{"formula": "HfSi₃O₈", "sg": "Immm, #71", "xc": "GGA-PBEsol", "remark": "doubtful: the cell and its end members may not have kept one structure", "formation energy referenced to the P42/mnm phases of SiO₂ and HfO₂ [meV atom⁻¹]": 156.5}